fluorinated monoclinic HfO2(-111), with 18.3 F per nm², N atom (bonded to 2 C and Hf; one of 3 alike) of intact adsorbed Hf(NEtMe)4, coverage 0.76 per nm² by r2SCAN+rVV10 (remark: the surface is metastable, as it has a lower form; a bond of the surface opens) → r(N-C) 1.46 Å, r(N-Hf) 2.01 Å, perpendicular height above the outermost heavy atom of the adsorbate-free substrate 2.7 Å
amorphous Al<sub>2</sub>O<sub>3</sub> with 7.2 OH groups/nm², N atom (bonded to 2 C and Ta; one of 4 alike) of intact adsorbed Ta(NMe2)5, surface coverage 0.45 nm⁻² by r2SCAN+rVV10 (remark: one small patch, and a learned potential made the glass; the surface is metastable, as it has a lower form; partly dissociated, with a bond stretched by over 18%; at best metastable, as a reacted form is lower; a bond of the surface opens) → r(N-C) 1.45 Å, r(N-Ta) 2.05 Å, perpendicular height above the outermost heavy atom of the adsorbate-free substrate 1.3 Å